[EAM (force field)] Ti2W3(100) surface (C2/m), 19.3 Å slab: γ_surf = 2.7 J/m^2
[PET-MAD-S 1.6 (machine-learned potential)] AlB2N2P (Imm2), (100) surface, 5.1 Å film: γ_surf = 1.5 J/m^2